DFT results

formula	space group	method	calculated band gap [eV]
Mg3Te2Cl2	I213	GGA-PBEsol	2.5